Simulation summary

Crystal, System, Theory, Remark, Gibbs energy rise at 25 °C (between the two points that set ωB97M-V's barrier) [kJ/mol]
"aqueous Si(OH)2F-OSi(OH)3 + HF2⁻ reaction (Si–O cleavage, SiO2 cluster model)", "3 further explicit waters, etchant at 1 mol/L, associative path", B3LYP-D4/C-PCM, this method missed its lab check, 55.9
rupture of the Si–N linkage of Si(NHSiH3)F2–NHSiH3 (a molecular model of silicon nitride) by H3PO4 and H3O⁺ acting together in water, "3 further explicit waters, etchant at 1 mol/L, its parts already together, associative path", B3LYP-D4/C-PCM, this method missed its lab check; ωB97M-V's Si-N barriers are far below those from measured etch rates, 41.8
Ge–Ge oxidation by H2O2(aq) in the GeH2(GeH3)-GeH3 cluster model of Ge, "6 further explicit waters, etchant at 1 mol/L, one-step oxidation", B3LYP-D4/C-PCM, this method missed its lab check; ωB97M-V's barriers for Ge and SiGe are far above those from measured etch rates, 166.6
cleavage of the Si–O bond by HF in water for the Si(OH)2F-OSiH3 cluster model of SiO2, "2 further explicit waters, etchant at 1 mol/L, associative path", B3LYP-D4/C-PCM, this method missed its lab check, 54.1
H3O⁺-mediated Si–N hydrolysis in the SiN_x cluster model Si(OH)3-NHSi(NH2)3 in aqueous acid, "3 further explicit waters, etchant at 1 mol/L, associative path", B3LYP-D4/C-PCM, this method missed its lab check; ωB97M-V's Si-N barriers are far below those from measured etch rates, 67.6
aqueous Sn–N bond cleavage by H2O2 (O–O bond intact) in the Sn(OH)3-NHSn(OH)3 cluster model of an oxidized tin nitride surface, "3 further explicit waters, etchant at 1 mol/L, a path on which the metal first binds the new group", B3LYP-D4/C-PCM, "this method missed its lab check; the metal has fewer neighbors than in many solids, so may react far more easily than its film; the metal may hold too few waters; ωB97M-V's barriers on metals are below measured ones; forms with a further bridge, which can be much lower, were left out", 62.7
the aqueous cleavage of the Cd-Se bond of Cd(OH)(H2O)2-SeH (a cluster model of CdSe) by water, "3 further explicit waters, in pure water, hydrolysis", B3LYP-D4/C-PCM, "this method missed its lab check; the metal has fewer neighbors than in many solids, so may react far more easily than its film; the metal may hold too few waters; ωB97M-V's barriers on metals are below measured ones", 68.2
"aqueous In(OH)2(H2O)-NHIn(OH)2(H2O) + OH⁻ reaction (In–N cleavage, InN cluster model)", "3 further explicit waters, etchant at 1 mol/L, hydrolysis", B3LYP-D4/C-PCM, "this method missed its lab check; the metal has fewer neighbors than in many solids, so may react far more easily than its film; the metal may hold too few waters; ωB97M-V's barriers on metals are below measured ones; forms with a further bridge, which can be much lower, were left out", 63.5
"aqueous cleavage of the Si-O bond of SiF-O at a corner of the cube Si8O12, whose other corners bear H (a cluster model of SiO2) by acid hydrolysis with H3O⁺", "3 further explicit waters, etchant at 1 mol/L, associative path", B3LYP-D4/C-PCM, "this method missed its lab check; probably too high, as the hydronium must stay beside the bond", 110.5
the aqueous cleavage of the Ge-O bond of Ge(GeH3)(OH)2-OGeH3 (a cluster model of germanium's native oxide) by acid hydrolysis with H3O⁺, "3 further explicit waters, etchant at 1 mol/L, associative path", B3LYP-D4/C-PCM, "this method missed its lab check; probably too high, as the hydronium must stay beside the bond", 39.0
"Si(CH3)(NH2)2-NHSiH3 + OH⁻ + N(CH3)4⁺ reaction (aqueous, Si-N cleavage, SiCN cluster model)", "3 further explicit waters, etchant at 1 mol/L, its parts already together, associative path", B3LYP-D4/C-PCM, this method missed its lab check; ωB97M-V's Si-N barriers are far below those from measured etch rates, 77.3
Si-Si scission by OH⁻(aq) (Si model cluster: Si(SiH3)2(OH)-SiH3), "4 further explicit waters, etchant at 1 mol/L, associative path", B3LYP-D4/C-PCM, this method missed its lab check, 53.9
acid (H3O⁺) hydrolysis of the Sn–O bond of the Sn silicate cluster model SnF3–OSi(OH)3 in water, "3 further explicit waters, etchant at 1 mol/L, hydrolysis", B3LYP-D4/C-PCM, "this method missed its lab check; the metal has fewer neighbors than in many solids, so may react far more easily than its film; the metal may hold too few waters; ωB97M-V's barriers on metals are below measured ones; forms with a further bridge, which can be much lower, were left out", 65.2
cleavage of the Cd–Te bond by H3PO4 in water for the Cd(OH)(H2O)2-TeH cluster model of CdTe, "3 further explicit waters, etchant at 1 mol/L, a path on which the metal first binds the new group", B3LYP-D4/C-PCM, "this method missed its lab check; the metal has fewer neighbors than in many solids, so may react far more easily than its film; the metal may hold too few waters; ωB97M-V's barriers on metals are below measured ones", 75.1
the aqueous cleavage of the Si-H bond of Si(SiH3)3-H (a cluster model of silicon) by HF, "1 further explicit water, etchant at 1 mol/L, direct path with no adduct", B3LYP-D4/C-PCM, this method missed its lab check, 171.8
attack by the O atom of aqueous NH2OH on In2O3 (modeled by the In(OH)2(H2O)-OIn(OH)2(H2O) cluster) with rupture of the In–O bond, "3 further explicit waters, etchant at 1 mol/L, a path on which the metal first binds the new group", B3LYP-D4/C-PCM, "this method missed its lab check; the metal has fewer neighbors than in many solids, so may react far more easily than its film; the metal may hold too few waters; ωB97M-V's barriers on metals are below measured ones; forms with a further bridge, which can be much lower, were left out", 56.9